DFT results

At the transition-state theory on HSE06-D3(BJ)//r2SCAN+rVV10 level, the reaction N-H* + MoO2Cl2 → N-MoO2Cl* + HCl at a full inhibitor layer of dichlorodimethylsilane (bound by SiMe2Cl2 + H* → SiC2H6Cl* + HCl; 2.6 per nm²), less one molecule per cell, on amorphous Si3N4, surface groups: 4.3 NH2/nm² + 4.3 NH/nm² (surface cell area 1.16 nm², p = 10 Pa) (remark: not checked against measurements; from a constrained structure, not a true saddle; its edge-sharing tetrahedra may be unusually reactive; one patch of a glass that a learned potential made; the products lie above the transition state; the slab has a lower form; with estimated vibrations) shows a log10(net TOF / s⁻¹) at 250 °C, without competing reactions of 2.3, a log10(net TOF / s⁻¹) at 400 °C, without competing reactions of 2.4 and a log10(net TOF / s⁻¹) at 550 °C, without competing reactions of 2.2.

At the transition-state theory on HSE06-D3(BJ)//r2SCAN+rVV10 level, the reaction Hf(MeCp)2Me(OMe) → Hf(MeCp)2(OMe)* + Me* (Hf(MeCp)2Me(OMe) = methoxo(methyl)bis(methylcyclopentadienyl)hafnium) on Cu2O(100) surface bearing 5.6 bridging OH groups per nm², representing the native oxide of copper (surface cell area 1.43 nm², p = 10 Pa) (remark: r2SCAN+rVV10 missed its lab check on sticking probabilities; the product can fall back, so it assumes a further step that takes 1 s; with estimated vibrations) shows a log10(net TOF / s⁻¹) at 150 °C, without competing reactions of -2.4, a log10(net TOF / s⁻¹) at 250 °C, without competing reactions of -3.1, a log10(net TOF / s⁻¹) at 350 °C, without competing reactions of -5.2 and a log10(net TOF / s⁻¹) at 450 °C, without competing reactions of -6.9.

At the transition-state theory on rev-vdW-DF2//r2SCAN+rVV10 level, the reaction HfCl4 → HfCl3* + Cl* on bare Rh(111) (0.99 nm² cell, gas at 10 Pa) (remark: this method missed its lab check on sticking probabilities; its electronic state is in doubt; r2SCAN+rVV10's magnetism here may be an artefact; the product can fall back, so it assumes a further step that takes 1 s) shows a log10(net TOF / s⁻¹) at 150 °C, without competing reactions of -0.5, a log10(net TOF / s⁻¹) at 250 °C, without competing reactions of -0.3, a log10(net TOF / s⁻¹) at 350 °C, without competing reactions of -0.2 and a log10(net TOF / s⁻¹) at 450 °C, without competing reactions of -0.1.

At the transition-state theory on r2SCAN+rVV10 level, the reaction RuO4 → RuO3* + O* at a full inhibitor layer of acetylacetone (enol) (bound by Hacac → C5H7O2* + ½ H2; 3.4 per nm²) on clean TiN(100) (surface cell area 1.78 nm², p = 10 Pa) (remark: not checked against measurements; each molecule is taken to wait as the bound ion; from a constrained structure, not a true saddle; its electronic state is in doubt; the adsorbed precursor is ionized, so this holds only at about one per cell; the rate leaves out the wait in a deeper state, so may be far too fast; the top may be a constrained point on the way into the layer; with estimated vibrations) shows a log10(net TOF / s⁻¹) at 150 °C, without competing reactions of 2.4, a log10(net TOF / s⁻¹) at 250 °C, without competing reactions of 4.0 and a log10(net TOF / s⁻¹) at 350 °C, without competing reactions of 4.2.

According to transition-state theory on optB88-vdW//r2SCAN+rVV10, the reaction [C4H7O2]* + Hf(NMe2)4 → NMe2* + [C4H7O2]Hf(NMe2)3 (Hf(NMe2)4 = tetrakis(dimethylamido)hafnium) at a full inhibitor layer of butanoic acid (bound by nPrCOOH + OH* → C4H7O2* + H2O; 3.4 per nm²) on amorphous SiO2 film surface with an areal OH density of 4.1/nm² (surface cell area 1.45 nm², p = 10 Pa) (remark: not checked against measurements; an unconfirmed saddle; one patch of a glass that a learned potential made; the separated products may be too high; the slab has a lower form; with estimated vibrations) has a log10(net TOF / s⁻¹) at 150 °C, without competing reactions of -10.0, a log10(net TOF / s⁻¹) at 250 °C, without competing reactions of -9.1 and a log10(net TOF / s⁻¹) at 350 °C, without competing reactions of -8.4.

According to transition-state theory on HSE06-D3(BJ)//r2SCAN+rVV10, the reaction O-H* + Ru(PhEt)(Et-chd) → O-Ru(PhEt)(Et-chd·H)* (Ru(PhEt)(Et-chd) = (1-ethyl-1,4-cyclohexadiene)(ethylbenzene)ruthenium) on amorphous TiO2 film surface with an areal OH density of 4.1/nm² (surface cell area 1.46 nm², p = 10 Pa) (remark: r2SCAN+rVV10 missed its lab check on sticking probabilities; a higher saddle may lie on the way; a lower path may exist; crowded by its periodic images; one patch of a glass that a learned potential made; the product can fall back, so it assumes a further step that takes 1 s; the saddle covers only part of the step) has a log10(net TOF / s⁻¹) at 150 °C, without competing reactions of -2.6, a log10(net TOF / s⁻¹) at 250 °C, without competing reactions of -2.5, a log10(net TOF / s⁻¹) at 350 °C, without competing reactions of -4.2 and a log10(net TOF / s⁻¹) at 450 °C, without competing reactions of -5.9.

At the transition-state theory on r2SCAN+rVV10 level, the reaction HfCl4 → HfCl3* + Cl* at a full inhibitor layer of hexafluoroacetylacetone (enol) (bound by Hhfac → C5HO2F6* + ½ H2; 2.5 per nm²) on clean (0001) surface of ruthenium (surface cell area 1.57 nm², p = 10 Pa) (remark: not checked against measurements; from a constrained structure, not a true saddle; the inhibitors move aside, over an unknown barrier; the product can fall back, so it assumes a further step that takes 1 s; the top may be a constrained point on the way into the layer; with estimated vibrations) shows a log10(net TOF / s⁻¹) at 150 °C, without competing reactions of -5.1, a log10(net TOF / s⁻¹) at 250 °C, without competing reactions of -6.6 and a log10(net TOF / s⁻¹) at 350 °C, without competing reactions of -7.6.

According to transition-state theory on rev-vdW-DF2//r2SCAN+rVV10, the reaction O-H* + Mo(NtBu)2(NMe2)2 → O-Mo(NtBu)(NHtBu)(NMe2)2* (Mo(NtBu)2(NMe2)2 = bis(tert-butylimido)bis(dimethylamido)molybdenum) on model native oxide of W: a-WO3, 4.1 OH nm⁻² (surface cell area 1.46 nm², p = 10 Pa) (remark: this method missed its lab check on sticking probabilities; no saddle was found; one patch of a glass that a learned potential made; the product can fall back, so it assumes a further step that takes 1 s; with estimated vibrations) has a log10(net TOF / s⁻¹) at 150 °C, without competing reactions of 0.4, a log10(net TOF / s⁻¹) at 250 °C, without competing reactions of -3.1, a log10(net TOF / s⁻¹) at 350 °C, without competing reactions of -5.5 and a log10(net TOF / s⁻¹) at 450 °C, without competing reactions of -7.2.